Simulation summary

Calculations on rhombohedral B7NP6 (#146) with RPA@r2SCAN yield a ΔEf of -0.5 eV per atom. Calculations on triclinic CdCu2GeSe3S (#1) with DFT (PBEsol) yield a ΔEf of -0.3 eV per atom. With hybrid DFT (HSE06), we obtain for monoclinic NbAlO4 (remark: doubtful: it includes the strain energy of another functional's geometry) a ΔEf of -3.0 eV per atom. Calculations on trigonal TlSbTeO6 (#149) with DFT (PBEsol) yield a ΔEf of -1.2 eV per atom. With DFT (r2SCAN), we obtain for monoclinic Sn2Zn2S3Se (#8) a ΔEf of -0.6 eV per atom. With DFT (PBEsol), we obtain for tetragonal Sn2GeSi (#115) a ΔEf of 0.1 eV per atom. With revTPSS, we obtain for orthorhombic Hg3SSeTe (#44) a ΔEf of -0.1 eV per atom. With hybrid DFT (HSE06), we obtain for Zr4Hf4SiGe3 (I4mm) a ΔEf of -0.7 eV per atom. Calculations on orthorhombic Al2PtCo (#26) with optPBE-vdW yield a ΔEf of -0.6 eV per atom. With PET-OMat-S (machine-learned potential), we obtain for tetragonal AgPd2V (#123) a ΔEf of -0.2 eV per atom. With DFT (LDA), we obtain for orthorhombic Al5Nb3 (#65) a ΔEf of -0.3 eV per atom. With SevenNet-l3i5 (machine-learned potential), we obtain for rhombohedral Sc2NS (#166) a ΔEf of -1.9 eV per atom. Calculations on tetragonal Ag3PdLa4 (#123) with DFT (r2SCAN) yield a ΔEf of -0.4 eV per atom. With PET-OMat-S (machine-learned potential), we obtain for rhombohedral AlInZn3Se5S (#146) a ΔEf of -0.7 eV per atom. Calculations on Ba9TeSe2 (C2/m) with DFT (PBEsol) yield a ΔEf of -0.9 eV per atom. Calculations on rhombohedral Al2In3PAs4 (#160) with DFT (r2SCAN) yield a ΔEf of -0.5 eV per atom.